First-principles data

At the DFT (PBEsol) level, ordered Sc0.5In0.5N (Pmn2_1) (uniaxially strained by +2.4% along [001], zero transverse strain) shows a computed band gap of 1.39 eV.
At the WC level, GaAlN2 (R3m) shows a computed band gap of 2.61 eV.
At the PBE+D3 level, α-NaOH (Cmcm) shows a computed band gap of 3.09 eV.
According to TPSS, Co3Ir (Cmmm) has a computed band gap of 0.00 eV.
According to DFT (PBE), Ga2Al2Sb3P (P3m1) (+3% biaxial strain in the (0001) plane, other dimensions held) has a computed band gap of 0.00 eV.
At the HSE06@PBE level, ordered Cd0.5Zn0.5Te (R3m) shows a computed band gap of 1.57 eV.
According to DFT (PBEsol), Cd2Na (Fd-3m) has a computed band gap of 0.00 eV.
According to DFT (PBEsol), Li2Ba2Cd3Sn3 (Cm) (-2.25% biaxial strain in the (100) plane) has a computed band gap of 0.00 eV.
According to DFT (PBEsol), PbSiF6 (lead silicofluoride) (R-3) has a computed band gap of 5.59 eV.
At the GW (G0W0 from PBE) level, Cs4PCl (P-6m2) shows a computed band gap of 1.10 eV.
According to DFT (PBEsol), B2PSb (P3m1) has a computed band gap of 0.29 eV.
At the GW (G0W0 from PBE) level, tetragonal lead(II) titanate (P4mm) ((100) biaxial strain, ε = +2.4%) (remark: doubtful: the step to a band edge, which was taken from another method's bands, may not hold here) shows a computed band gap of 3.65 eV.
According to HSE06@PBE, TeMoO6 (P4mm) has a computed band gap of 1.95 eV.
According to PBE+D3, Zn4Mg3O7 (R3m) (ordered R3m structure with 43% unlike-atom pairs) has a computed band gap of 1.53 eV.
According to DFT (PBEsol), WNbO4 (Cmmm) ((001) biaxial strain, ε = +2.4%) has a computed band gap of 0.00 eV.
At the hybrid DFT (HSE06) level, an ultrathin sheet of GeBi2Te4 (under an in-plane biaxial strain of +1.5%) shows a computed band gap of 0.50 eV.